{"compound": "In2AlN2P", "space_group": "P3m1, No. 156", "method": "HISS", "theoretical band gap [eV]": 0.0}
{"compound": "SnGeSi6", "space_group": "Pmm2, No. 25", "method": "HSE06", "a-axis length [Å]": 3.957, "unit-cell edge length b [Å]": 3.957, "unit-cell edge length c [Å]": 11.25, "D_calc [g/cm3]": 3.393, "average nearest-neighbor distance [Å]": 2.401, "minimum distance from Ge to its nearest neighbors [Å]": 2.414}
{"compound": "Ba3NbSn2O9", "space_group": "P-3m1, No. 164", "method": "GGA-PBEsol", "D(E) averaged from about 0.4 eV below to about 0.4 eV above EF [states/eV per atom]": 0.204}
{"compound": "LiCdP", "space_group": "P63mc", "method": "PET-OMAD-S (machine-learned potential)", "bulk modulus B0 [GPa]": 57}
{"compound": "L12 CrPd3", "method": "r²SCAN+rVV10", "remark": "not the ground state", "V/N [Å³ per atom]": 15}
{"compound": "CuAl3", "space_group": "Pm-3n", "method": "r²SCAN", "V/N [Å³ per atom]": 15}
{"compound": "Sc2Se2Te", "space_group": "Immm, No. 71", "method": "WC", "V/N [Å³ per atom]": 26}
{"compound": "BaSr2Pd6Sn3", "space_group": "C2/m", "method": "GGA-PBEsol", "mean nearest-neighbour (NN) distance of barium for a coordination number of 14 [Å]": 3.513, "mean nearest-neighbour (NN) distance of strontium for a coordination number of 14 [Å]": 3.501}
{"compound": "TiAuAl", "space_group": "P-62m, No. 189", "system": "on the lattice of TiIrAl", "method": "MS-PBEl", "D(E) averaged from about 0.2 eV below to about 0.2 eV above EF [states/eV per atom]": 0.825}
{"compound": "Ga2Al3As5", "space_group": "Cm, No. 8", "system": "at 2 GPa", "method": "LDA", "theoretical band gap [eV]": 1.4}
{"compound": "HgZnS2", "space_group": "R3m, No. 160", "method": "HSE06", "theoretical min. direct gap [eV]": 1.218}
{"compound": "TaNb3C3", "space_group": "R3m", "method": "r²SCAN", "V/N [Å³ per atom]": 12}
{"compound": "Al5P2As2Sb", "space_group": "Imm2, No. 44", "method": "GGA-PBEsol", "hole effective mass (harmonic mean over directions) [mₑ]": 0.329, "shear modulus (VRH average) [GPa]": 39.20, "Young's modulus (Voigt–Reuss–Hill average) [GPa]": 99.67, "Voigt-Reuss-Hill Poisson ratio ν_VRH": 0.271, "calculated Vickers hardness (empirical relation) [GPa]": 5.919}
{"compound": "TaMo3CN", "space_group": "Imm2, No. 44", "method": "PBEsol+DMFT", "long-time d-shell moment in the paramagnet (maximum over sites) [Bohr magnetons]": 0.060, "largest instantaneous d-electron local moment [Bohr magnetons]": 1.741, "effective mass enhancement": 1.104}
{"compound": "CrFe2ScN", "space_group": "P4/mmm", "method": "HSE06", "remark": "doubtful", "V/N [Å³ per atom]": 14}
{"compound": "LaZnGa", "space_group": "Ima2, No. 46", "method": "GGA-PBEsol", "remark": "without LO-TO splitting", "maximum zone-center phonon frequency (no LO-TO splitting) [cm^-1]": 193}